Relaxed structures from a DFT study of interstitial Zn at the Al core of the 90° Shockley partial in AlAs (F-43m)

They can include metastable forms and reference structures, such as a clean host or a free molecule. Learned potentials proposed many of the starting structures, and made any amorphous part.

The defect in the dipole's cell (Al288As288Zn), relaxed in r2SCAN:
577
Lattice="19.6482 -19.728 0.0167 22.0094 19.728 -0.0284 0 0 16.0645" pbc="T T T"
As 20.44 -16.851 0.033
Al 22.727 -16.015 0.031
As 15.684 -13.556 0.024
As 22.635 -13.556 0.017
Al 18.006 -12.733 0.021
Al 24.917 -12.689 0.009
As 10.991 -10.272 0.027
As 17.979 -10.267 0.014
Al 13.324 -9.441 0.007
Al 20.301 -9.448 0.009
As 20.341 -6.985 0.004
Al 8.603 -6.152 0.022
Al 15.716 -6.157 0.003
Al 29.545 -6.213 0.007
As 29.611 -3.754 -0.006
As 36.278 -3.786 -0.002
As 8.503 -3.685 0.026
Al 3.805 -2.873 0.029
Al 18.217 -2.868 -0.003
As 18.574 -0.42 -0.004
As 38.287 -0.43 -0.01
Al 7.809 0.451 0.043
As 35.487 2.831 0.027
As 21.208 2.885 -0.009
As 14.476 3.107 -0.004
Al 37.804 3.706 0.009
Al 16.774 3.821 -0.003
As 30.659 6.11 0.021
As 16.781 6.248 -0.003
As 23.645 6.175 -0.004
Al 19.084 7.036 -0.004
Al 25.98 6.982 0
Al 32.996 6.959 0.006
As 12.161 9.43 -0.015
As 26.003 9.449 0.001
As 19.074 9.48 0.002
Al 14.466 10.234 0.014
Al 21.379 10.292 -0.001
Al 28.331 10.265 0.008
As 14.432 12.669 0.046
As 21.324 12.747 0.001
As 28.293 12.736 -0.001
Al 16.721 13.501 -0.004
Al 23.631 13.563 -0.001
As 23.511 16.021 -0.002
Al 18.885 16.834 -0.004
As 3.45 -0.422 0.102
Al 1.118 0.421 0.057
Al 14.224 0.706 0.147
Al 30.657 3.622 0.055
Al 31.934 -3.021 0.171
As 32.498 -0.617 0.664
Al 11.403 0.571 1.587
As 34.76 -0.609 1.797
As 12.251 -3.606 1.88
As 28.821 -0.476 1.879
Al 24.388 0.424 1.929
As 16.984 -16.842 2.04
Al 19.289 -16.013 2.04
As 19.176 -13.554 2.028
As 26.066 -13.517 2
Al 14.478 -12.769 2.032
Al 21.482 -12.732 2.025
As 14.477 -10.281 2.022
As 21.452 -10.274 2.015
As 28.341 -10.278 1.996
Al 16.811 -9.452 2.023
Al 30.655 -9.516 2.006
Al 9.828 -9.419 2.039
Al 23.758 -9.444 2.013
As 30.642 -7.092 2.003
As 16.855 -6.977 2.022
As 23.789 -6.99 2.004
As 9.834 -6.919 2.03
Al 19.195 -6.161 2.013
Al 26.102 -6.183 1.997
Al 12.186 -6.102 1.964
As 5.025 -3.679 2.043
As 19.331 -3.696 2.013
As 26.196 -3.725 1.983
Al 35.148 -3.038 2.023
Al 21.677 -2.859 1.995
Al 28.509 -2.933 1.991
Al 14.684 -2.84 1.978
As 22.025 -0.409 1.981
Al 17.522 0.436 2.013
Al 39.323 0.431 2.014
As 4.227 2.871 2.018
As 17.787 2.889 2.011
As 24.708 2.875 1.983
As 10.992 2.951 1.95
Al 34.201 3.573 2.024
Al 20.101 3.72 2.009
Al 27.084 3.665 1.99
Al 6.474 3.773 1.992
Al 13.28 3.819 1.998
As 27.151 6.14 2.001
As 34.153 6.078 2.01
As 13.306 6.241 2.008
As 20.189 6.179 2.009
Al 8.713 7.018 1.97
Al 15.622 7.009 2.013
Al 22.506 7.003 2.009
Al 29.497 6.951 2.036
As 15.615 9.444 2.023
As 29.516 9.441 2.017
As 22.526 9.464 2.012
Al 17.913 10.272 2.016
Al 24.846 10.283 2.013
As 17.86 12.72 2.022
As 24.808 12.749 2.012
Al 20.153 13.553 2.012
Al 27.127 13.58 2.014
As 20.031 16.008 2.011
Al 22.316 16.847 2.005
As 21.996 19.303 2.015
Al 32.937 -6.31 2.096
Al 7.342 -2.808 2.072
As 15.197 -0.408 2.061
Al 4.626 0.426 2.087
As 31.768 2.783 2.107
As 32.896 -3.887 2.204
As 7.018 -0.351 2.197
Al 31.069 0.401 2.348
As 11.839 -0.446 3.76
Al 27.731 0.385 3.881
As 20.442 -16.852 4.047
Al 22.735 -16.021 4.046
As 15.678 -13.568 4.036
As 22.629 -13.566 4.032
Al 18 -12.743 4.034
Al 24.922 -12.735 4.027
As 10.993 -10.281 4.04
As 17.979 -10.277 4.026
As 24.884 -10.289 4.018
Al 20.299 -9.456 4.022
Al 27.188 -9.492 4.01
Al 13.317 -9.416 4.024
As 27.183 -7.058 4.007
As 20.34 -6.994 4.015
As 13.338 -6.919 4.004
Al 29.499 -6.332 4.01
Al 22.658 -6.162 4.01
Al 15.695 -6.125 4.024
Al 8.675 -6.035 4.044
As 29.493 -3.92 3.982
As 22.784 -3.704 4
As 15.796 -3.646 4.027
As 8.697 -3.507 4.05
Al 3.779 -2.879 4.043
Al 18.19 -2.852 4.015
Al 25.109 -2.881 3.991
Al 11.171 -2.83 3.95
As 3.43 -0.426 4.042
As 25.408 -0.428 3.968
As 38.115 -0.422 3.956
Al 1.1 0.419 4.037
Al 20.919 0.426 4.012
Al 35.729 0.405 3.966
As 28.23 2.822 4.014
As 14.349 2.892 3.988
As 21.225 2.878 4.01
As 35.455 2.856 4.019
As 7.57 3.014 4.01
Al 16.657 3.716 4.015
Al 23.566 3.702 4.003
Al 37.79 3.692 4.009
Al 9.858 3.804 4.001
As 9.868 6.235 3.968
As 16.733 6.167 4.02
As 23.662 6.169 4.01
Al 32.996 6.949 4.025
Al 12.165 7.029 4.015
Al 19.041 6.995 4.017
Al 25.998 6.983 4.014
As 19.052 9.45 4.025
As 12.154 9.455 4.011
As 26.028 9.46 4.015
Al 14.468 10.225 4.04
Al 21.359 10.277 4.02
Al 28.358 10.301 4.024
As 21.308 12.735 4.023
As 28.356 12.794 4.015
Al 16.709 13.523 4.039
Al 23.614 13.556 4.018
As 23.489 16.014 4.016
Al 18.86 16.853 4.01
As 36.258 -3.755 4.072
As 18.553 -0.404 4.054
Al 14.112 0.442 4.074
Al 30.64 3.622 4.114
As 30.653 6.108 4.063
As 14.439 12.65 4.075
Al 31.715 -3.031 4.19
Al 8.037 0.617 4.285
As 31.216 -0.619 4.584
Al 10.35 0.61 5.408
As 28.904 -0.635 5.753
As 19.163 -13.567 6.045
As 26.066 -13.526 6.045
Al 14.514 -12.729 6.046
Al 21.472 -12.746 6.041
As 14.494 -10.253 6.029
As 21.44 -10.286 6.033
As 28.339 -10.284 6.018
Al 23.746 -9.459 6.025
Al 30.647 -9.498 6.036
Al 9.831 -9.423 6.05
Al 16.824 -9.44 6.032
As 30.627 -7.073 6.04
As 16.865 -6.972 6.02
As 23.767 -7.008 6.02
As 9.839 -6.922 6.047
Al 19.202 -6.16 6.021
Al 26.079 -6.217 6.018
Al 12.185 -6.083 6.032
As 26.15 -3.768 6.005
As 5.002 -3.711 6.036
As 19.337 -3.699 6.012
As 12.248 -3.587 6.037
Al 28.47 -3.05 5.992
Al 21.682 -2.864 6.012
Al 7.307 -2.82 6.045
As 34.817 -0.456 6.021
As 22.035 -0.418 6.01
Al 24.376 0.421 6.009
Al 39.242 0.413 6.007
As 4.219 2.874 6.04
As 11 2.931 5.954
As 17.762 2.873 6.021
As 24.701 2.873 6.014
Al 20.085 3.704 6.014
Al 27.07 3.668 6.019
Al 6.483 3.759 6.043
Al 13.28 3.753 6.003
As 27.149 6.143 6.026
As 13.302 6.194 6.006
As 20.183 6.165 6.02
As 34.204 6.161 6.033
Al 8.715 7.009 5.991
Al 15.606 6.996 6.031
Al 22.502 6.989 6.017
As 15.609 9.437 6.048
As 29.515 9.447 6.037
As 22.522 9.451 6.022
Al 17.905 10.273 6.034
Al 24.842 10.267 6.022
As 17.854 12.724 6.048
As 24.799 12.731 6.019
Al 20.142 13.568 6.028
Al 27.116 13.558 6.019
As 20.016 16.027 6.028
Al 22.304 16.858 6.021
As 21.97 19.315 6.007
As 16.952 -16.853 6.052
Al 19.266 -16.029 6.051
Al 32.923 -6.272 6.087
As 32.867 -3.849 6.149
Al 35.082 -2.913 6.067
Al 14.663 -2.802 6.061
As 6.746 -0.416 6.105
Al 4.469 0.414 6.075
Al 17.395 0.428 6.067
As 31.957 2.842 6.102
Al 34.278 3.688 6.062
Al 29.493 6.959 6.063
As 15.005 -0.353 6.188
Al 32.547 0.432 6.315
As 10.212 -0.419 7.69
Al 10.827 -2.804 7.945
Al 28.054 0.343 7.911
As 22.629 -13.567 8.049
Al 24.914 -12.71 8.039
As 17.975 -10.269 8.045
As 24.883 -10.27 8.036
Al 20.297 -9.45 8.041
Al 27.193 -9.49 8.031
Al 13.323 -9.439 8.042
As 27.187 -7.053 8.031
As 13.366 -6.959 8.018
As 20.336 -6.987 8.035
Al 29.488 -6.271 8.046
Al 15.715 -6.153 8.033
Al 22.658 -6.159 8.03
As 29.514 -3.854 8.035
As 15.851 -3.692 8.023
As 22.791 -3.699 8.022
Al 18.216 -2.869 8.027
Al 25.12 -2.858 8.014
As 18.591 -0.426 8.015
As 25.587 -0.426 7.951
As 38.177 -0.418 8.042
Al 20.918 0.425 8.005
As 28.281 2.812 7.995
As 7.636 2.878 8.02
As 21.215 2.877 8.021
As 14.421 3.016 8.022
Al 23.555 3.705 8.019
Al 37.778 3.693 8.044
Al 9.884 3.773 7.958
Al 16.708 3.774 8.029
As 9.866 6.208 7.991
As 16.764 6.211 8.035
As 23.65 6.166 8.027
Al 12.167 7.003 8.011
Al 19.064 7.019 8.029
Al 25.986 6.971 8.032
Al 32.998 6.952 8.049
As 12.157 9.433 8.017
As 26.007 9.44 8.033
As 19.067 9.467 8.036
Al 21.371 10.289 8.029
Al 28.333 10.261 8.045
As 21.318 12.745 8.03
As 28.298 12.732 8.033
Al 16.689 13.556 8.049
Al 23.624 13.563 8.027
As 23.505 16.021 8.021
Al 18.84 16.858 8.037
As 20.432 -16.856 8.059
Al 22.723 -16.025 8.057
As 15.68 -13.563 8.058
Al 17.999 -12.737 8.054
As 10.992 -10.276 8.062
Al 8.605 -6.143 8.056
As 8.512 -3.682 8.057
As 36.221 -3.724 8.083
Al 31.766 -2.953 8.143
Al 3.801 -2.873 8.052
As 31.455 -0.587 8.131
As 3.429 -0.425 8.105
Al 1.09 0.414 8.058
Al 7.924 0.407 8.065
Al 35.798 0.352 8.143
As 35.466 2.831 8.061
Al 30.675 3.579 8.1
As 30.67 6.084 8.061
Al 14.455 10.253 8.051
As 14.413 12.692 8.086
Al 13.992 0.619 8.277
Al 11.664 0.592 9.373
As 12.257 -3.579 9.896
Al 24.4 0.412 9.949
As 11 2.917 9.944
As 26.073 -13.528 10.033
As 21.446 -10.278 10.048
As 28.348 -10.296 10.037
Al 30.658 -9.509 10.038
Al 23.751 -9.449 10.045
As 30.643 -7.086 10.036
As 23.777 -6.997 10.04
Al 19.194 -6.161 10.045
Al 26.088 -6.192 10.035
Al 12.188 -6.074 9.992
As 19.332 -3.697 10.043
As 26.176 -3.738 10.028
Al 21.678 -2.86 10.027
Al 28.482 -2.929 10.029
Al 14.704 -2.823 10.013
As 28.827 -0.488 10.045
As 22.036 -0.412 10.006
Al 17.564 0.421 10.049
Al 39.321 0.42 10.029
As 4.228 2.869 10.046
As 17.787 2.878 10.032
As 24.718 2.866 10.015
Al 27.099 3.648 10.015
Al 20.096 3.715 10.031
Al 6.482 3.76 9.994
Al 13.258 3.818 10
As 27.159 6.128 10.032
As 13.309 6.243 10.033
As 20.19 6.173 10.035
Al 8.726 6.995 10.006
Al 15.618 7.015 10.038
Al 22.505 7.001 10.034
As 22.526 9.462 10.037
Al 17.909 10.281 10.041
Al 24.845 10.282 10.038
As 17.856 12.729 10.043
As 24.807 12.748 10.037
Al 20.147 13.561 10.037
Al 27.125 13.579 10.041
As 20.027 16.013 10.029
Al 22.311 16.847 10.027
As 21.998 19.302 10.028
As 16.976 -16.848 10.069
Al 19.278 -16.018 10.066
As 19.173 -13.558 10.059
Al 14.478 -12.769 10.067
Al 21.478 -12.736 10.053
As 14.478 -10.28 10.055
Al 16.811 -9.451 10.055
Al 9.83 -9.416 10.072
As 16.855 -6.977 10.053
As 9.84 -6.914 10.061
Al 32.911 -6.205 10.108
As 5.021 -3.682 10.068
Al 7.342 -2.818 10.094
Al 35.099 -2.805 10.091
As 15.285 -0.425 10.078
As 34.573 -0.431 10.093
Al 4.608 0.421 10.087
As 31.81 2.733 10.147
Al 34.218 3.56 10.079
As 34.16 6.073 10.051
Al 29.507 6.932 10.069
As 29.522 9.43 10.052
As 15.613 9.452 10.051
As 32.862 -3.766 10.173
As 6.989 -0.366 10.182
Al 31.249 0.298 10.325
As 11.821 -0.403 11.716
Al 35.902 0.381 11.919
Al 9.868 3.748 11.935
Al 24.921 -12.735 12.049
As 24.886 -10.289 12.049
Al 27.191 -9.496 12.04
As 27.186 -7.062 12.041
As 13.337 -6.914 12.031
Al 29.501 -6.331 12.042
Al 22.656 -6.161 12.046
As 29.494 -3.922 12.017
As 22.778 -3.704 12.04
Al 18.196 -2.854 12.048
Al 25.101 -2.883 12.031
Al 11.187 -2.786 11.962
As 25.373 -0.429 12.021
As 38.255 -0.416 12.049
Al 1.11 0.42 12.048
Al 14.125 0.417 12.036
Al 20.949 0.429 12.038
Al 27.68 0.397 11.951
As 14.35 2.882 11.994
As 21.232 2.882 12.033
As 7.563 3.02 12.048
Al 16.658 3.712 12.028
Al 23.568 3.709 12.022
Al 37.799 3.704 12.046
As 9.885 6.189 12.019
As 16.737 6.165 12.042
As 23.664 6.175 12.035
Al 12.171 7.033 12.031
Al 19.045 6.993 12.04
Al 25.998 6.99 12.032
As 19.056 9.446 12.043
As 12.154 9.459 12.043
As 26.029 9.467 12.041
Al 21.361 10.276 12.044
Al 28.361 10.304 12.049
As 21.311 12.733 12.044
As 28.358 12.799 12.043
Al 23.616 13.554 12.043
As 23.49 16.012 12.038
Al 18.88 16.857 12.041
As 20.44 -16.852 12.074
Al 22.731 -16.02 12.07
As 15.691 -13.558 12.069
As 22.629 -13.566 12.062
Al 18.008 -12.735 12.066
As 10.993 -10.284 12.073
As 17.982 -10.271 12.059
Al 20.301 -9.452 12.055
Al 13.315 -9.413 12.054
As 20.339 -6.991 12.05
Al 15.698 -6.131 12.058
Al 8.678 -6.027 12.071
As 15.806 -3.658 12.061
As 36.268 -3.736 12.055
As 8.706 -3.497 12.077
Al 3.779 -2.882 12.065
As 3.434 -0.427 12.056
As 18.61 -0.412 12.079
As 28.225 2.823 12.058
As 35.494 2.844 12.07
Al 30.655 3.57 12.137
As 30.662 6.074 12.098
Al 32.997 6.943 12.054
Al 14.462 10.255 12.055
As 14.431 12.689 12.072
Al 16.71 13.547 12.052
Al 31.716 -3.035 12.221
Al 7.886 0.611 12.271
As 31.25 -0.624 12.743
Al 10.229 0.562 13.269
As 28.931 -0.616 13.788
As 28.347 -10.284 14.048
Al 26.092 -6.208 14.049
As 26.171 -3.759 14.042
As 19.335 -3.701 14.05
Al 28.489 -3.027 14.012
Al 21.677 -2.863 14.049
As 34.904 -0.457 13.977
Al 24.336 0.441 14.034
Al 39.368 0.431 14.042
As 11.031 2.932 14.01
As 17.776 2.889 14.042
As 24.69 2.888 14.044
Al 20.099 3.713 14.037
Al 27.053 3.701 14.031
Al 13.344 3.798 14.002
As 13.312 6.223 14.033
As 20.188 6.173 14.047
Al 8.718 7.005 14.019
Al 15.624 7.014 14.047
Al 22.507 6.995 14.043
Al 24.843 10.271 14.049
As 17.869 12.713 14.049
As 24.798 12.734 14.049
Al 27.115 13.557 14.046
As 20.043 16.014 14.049
As 16.975 -16.845 14.089
Al 19.281 -16.019 14.086
As 19.173 -13.558 14.077
As 26.063 -13.513 14.076
Al 14.515 -12.73 14.073
Al 21.479 -12.737 14.072
As 14.493 -10.254 14.059
As 21.447 -10.279 14.065
Al 23.752 -9.451 14.055
Al 30.654 -9.492 14.069
Al 9.831 -9.418 14.077
Al 16.825 -9.443 14.065
As 30.647 -7.062 14.07
As 16.866 -6.976 14.056
As 23.778 -7 14.053
As 9.839 -6.916 14.076
Al 32.949 -6.276 14.112
Al 19.201 -6.161 14.057
Al 12.188 -6.083 14.059
As 4.995 -3.712 14.067
As 12.253 -3.577 14.055
Al 35.144 -2.919 14.062
Al 7.303 -2.838 14.064
Al 14.677 -2.817 14.09
As 6.706 -0.429 14.141
As 15.085 -0.363 14.143
As 22.016 -0.414 14.059
Al 4.432 0.416 14.107
Al 17.465 0.441 14.068
As 4.212 2.878 14.071
Al 34.304 3.681 14.08
Al 6.466 3.779 14.074
As 27.141 6.167 14.053
As 34.204 6.155 14.066
Al 29.491 6.964 14.076
As 15.612 9.452 14.061
As 22.524 9.456 14.051
As 29.515 9.452 14.063
Al 17.916 10.268 14.051
Al 20.158 13.559 14.054
Al 22.327 16.853 14.053
As 22.057 19.315 14.056
As 32.92 -3.845 14.167
As 31.971 2.813 14.172
Al 32.658 0.428 14.44
Zn 12.014 0.938 15.204
As 10.088 -0.497 15.765
Al 27.942 0.413 15.889
As 13.366 -6.96 16.047
Al 10.845 -2.889 15.989
Al 25.123 -2.863 16.039
As 25.548 -0.416 15.967
Al 35.972 0.388 15.974
As 28.255 2.855 16.015
Al 9.871 3.787 16.024
As 9.868 6.214 16.025
Al 12.174 7.003 16.049
As 24.9 -10.246 16.066
Al 27.213 -9.454 16.055
As 27.234 -7.005 16.058
Al 22.663 -6.158 16.062
As 15.85 -3.69 16.062
As 22.793 -3.695 16.055
Al 20.903 0.434 16.051
As 7.621 2.908 16.055
Al 23.547 3.716 16.052
